DFT results

Q: What does HSE06//r2SCAN+rVV10 give for the reaction N(surface) + 3 HCl(g) → 3 Cl(surface) + NH3(g) on β-Si3N4(10-10) (bare starting surface) after loss of 3.0 N/nm² and uptake of 3 Cl per N lost (1.32 nm² supercell) (remark: not checked against measurements; a rebuilt layer, which a real surface needn't reach; this coverage is unstable against its neighbours, or a lower structure was missed)?
A: The average reaction energy from 2.3 per nm² to this coverage is -1.34 eV.

Q: What does HSE06//r2SCAN+rVV10 give for the reaction H(surface) + HBr(g) → Br(surface) + H2(g) on 4H-SiC(000-1):H (1 ML H on the top C layer) after substitution of 12.2 H nm⁻² by Br (0.98 nm² supercell) (remark: r2SCAN+rVV10 missed its lab check on metals; a rebuilt layer, which a real surface needn't reach; on the hexagonally stacked one of this polytype's two terraces)?
A: The average reaction energy from zero to this coverage is 1.65 eV and the average reaction energy from 9.2 per nm² to this coverage is 1.77 eV.